rev-vdW-DF2 run on the reaction Pt(CH3)* → Pt* + CH3* on Si-terminated PtSi(011) (axes b < a < c) (remark: the barrier may be too low, as DFT didn't follow the whole path; an earlier saddle may be higher) finished: stretched Pt-C bond length in the TS geometry (bond breaking) = 2.85 angstrom, imaginary frequency of the transition state (magnitude, rigid slab) = 23 cm^-1, net adsorbate charge at the transition state from Bader analysis = -1.38 e, ΔZPE‡ (forward) = -0.01 eV
rev-vdW-DF2 run on splitting of Pt(CH3)3* into co-products Pt(CH3)2* and CH3* on the (111) face of platinum finished: stretched Pt-C bond length in the TS geometry (bond breaking) = 2.17 angstrom, imaginary frequency of the transition state (magnitude, rigid slab) = 160 cm^-1, net adsorbate charge at the transition state from Bader analysis = 0.23 e, ΔZPE‡ (forward) = -0.08 eV